hydroxylated monoclinic HfO₂(1̄11), OH_t = 2.3 nm⁻² and OH_br = 2.3 nm⁻² (t = terminal, br = bridging), etch step *Hf + *OH + HCl(g) → *Hf-Cl + H2O(g) (HCl turning OH into H2O), simulation cell with a 1.31 nm² cross-section parallel to the surface / r2SCAN+rVV10 (remark: not checked against measurements; other bonds change too) / ΔEr from isolated reactants to desorbed products 1.64 eV / reaction energy with products still adsorbed, relative to the separated reactants -1.41 eV
amorphous SiOₓ with x = 1.5 (modelled as Si44O66), reaction Si-Si + NH3 → Si-NH2 + H-Si of one molecule with one Si-Si bond, at one 2.42 Å bond picked for a low transition state, with the attacked Si bonded to 2 O and 2 Si, and the leaving Si to 2 O and 2 Si at angles of 101°, 105° and 125° to the bond / r2SCAN on r2SCAN+rVV10 geometries (remark: the same calculation in r2SCAN+rVV10 missed its lab check on reaction energies; the glass is a bond-switching model) / overall reaction energy from the free gas molecule and guest-free glass to the product (negative if downhill) -0.12 eV
decomposition of adsorbed Al(N(CH₃)₂)(acac) to adsorbed Al(acac) and N(CH₃)₂ fragments on NiAl(110) with Al/Ni termination, acac: acetylacetonate / optB88-vdW//rev-vdW-DF2 (remark: this method puts whole depositions too far uphill) / reaction energy at infinite separation of the adsorbed species 1.08 eV
OH-terminated amorphous Al₂O₃ (7.2 OH nm⁻²), reaction [C4H10O3Si]H* + MoO2Cl2 → [C4H10O3Si]MoO2Cl* + HCl at a full inhibitor layer of butyltrihydroxysilane (bound by Si(nBu)(OH)3 + OH* → SiC4H11O3* + H2O; 3.6 per nm²), cell footprint 1.11 nm² / ωB97M-V//r2SCAN+rVV10 (remark: not checked against measurements; one patch of a glass that a learned potential made; the slab has a lower form) / overall energy change of reaction from isolated reactants to isolated products -0.40 eV
CH₃CHCHCH₂* → CH₂CHCHCH₂* + H* on Ru(0001) / optB88-vdW//rev-vdW-DF2 (remark: not checked against measurements) / reaction energy at infinite separation of the adsorbed species -0.29 eV
surface reaction Si₂H₆(ads) + Br(ads) → SiH₃SiH₂(ads) + HBr(ads) on Mo(110) bearing 5.3 preadsorbed Br per nm², 1.12 nm² of surface per periodic cell / rev-vdW-DF2 (remark: not checked against measurements; an adsorbed state may be short-lived; only a state on top of the layer, and a chemisorbed one may have been missed; it may split as it lands; the layer rearranges into a higher form than its reference, and a lower one may exist) / reaction energy at infinite separation of the adsorbed species -0.03 eV
reaction cyclo[CH2CH2CH2CH2CH2]* → cyclo[CH2CH2CH2CH2CH]* + H* on Si-terminated C49-TiSi2(021) (axes a < c < b) / optB88-vdW//rev-vdW-DF2 (remark: not checked against measurements) / reaction energy at infinite separation of the adsorbed species -0.41 eV
the reaction CHCC* → CH* + C2* on Si-terminated NbSi2(10-12) / RPBE//rev-vdW-DF2 (remark: not checked against measurements; the surface itself rearranges) / reaction energy at infinite separation of the adsorbed species 0.40 eV
reaction Ir(hfac)* → Ir* + hfac* on Ir(211), hfac: hexafluoroacetylacetonate / optB88-vdW//rev-vdW-DF2 (remark: this method puts whole depositions too far uphill) / reaction energy at infinite separation of the adsorbed species -0.02 eV
the reaction chain-C6* → 2 CCC* on Si-terminated CoSi2(111), chain-C6: a chain of bare carbon atoms / r2SCAN+rVV10//rev-vdW-DF2 (remark: not checked against measurements; the surface itself rearranges) / reaction energy at infinite separation of the adsorbed species 1.27 eV
the reaction SiH2SiH2* → 2 SiH2* on Ni/Si-terminated NiSi(111) / RPBE//rev-vdW-DF2 (remark: not checked against measurements) / reaction energy at infinite separation of the adsorbed species -0.18 eV
MoNCl₄* → MoCl₄* + N* on the Mo/N-terminated β-Mo₂N(001) surface / rev-vdW-DF2 (remark: this method puts whole depositions too far uphill) / reaction energy at infinite separation of the adsorbed species -0.88 eV